DFT results

With r2SCAN+rVV10, we obtain for In3Sn in I4/mmm, #139 (remark: doubtful: it includes the strain energy of another functional's geometry) an energy of formation of 0.04 eV per atom.
Calculations on Al2BP3 in P3m1, #156 with LDA yield a volume of 17.1 Å³ per atom.
Calculations on B1 SrS (+0.75% biaxial strain in the (001) plane) with r2SCAN yield a calculated band gap of 2.91 eV. When unstrained SrS (Fm-3m) is measured, the band gap is 4.1 eV (298 K).
Calculations on ZrSiC2 in P3m1, #156 (-4.5% biaxial strain in the (0001) plane) with PBE0 (remark: doubtful: the step to a band edge, which was taken from another method's bands, may not hold here) yield a calculated band gap of 1.25 eV.
Calculations on TaVC2 in P-3m1, #164 (on the lattice of MoVC2) with revPBE yield a density of states within about 0.2 eV of the Fermi level of 0.701 states/eV per atom and a mean Fermi velocity of 3.316 10⁵ m/s.
With PBEsol, we obtain for B1 CaSe (+2.25% uniaxial strain along [001]) a density of 3.852 g/cm³, a mean distance to the nearest neighbour of 2.925 Å, a shortest distance from Ca to its first shell of neighbours of 2.925 Å, a longest distance from Ca to its first shell of neighbours of 3.000 Å and a mean transverse strain of -0.300 %. As measured, unstrained CaSe (Fm-3m) has a density of 3.8 g/cm³.
With PBE, we obtain for D022 TaNi3 in I4/mmm a density of states within about 0.2 eV of the Fermi level of 0.389 states/eV per atom and a mean Fermi velocity of 4.252 10⁵ m/s.
With r2SCAN, we obtain for BaSr2Hg3 in P-3m1, #164 a calculated band gap of 0.00 eV.
With PBE, we obtain for Mg2Si in Fm-3m, #225 (+1.6% uniaxial strain along [111]) an energy relative to the unstrained cell of 1.754 meV/atom and a uniaxial stress, positive in tension of 1.597 GPa.
Calculations on CaAl6 in Pm-3m with MACE-MPA-0 (machine-learned potential) yield a volume of 33.4 Å³ per atom.
Calculations on kotulskite (PdTe) in P63/mmc (at 1 GPa) with PBE yield a calculated band gap of 0.00 eV. When PdTe (NiAs type, P63/mmc) at ambient pressure is measured, the band gap is 0 eV (a metal, no gap).
Calculations on MgTi3B8 in P6/mmm, #191 with r2SCAN (remark: doubtful: it includes the strain energy of another functional's geometry) yield an energy of formation of -0.84 eV per atom.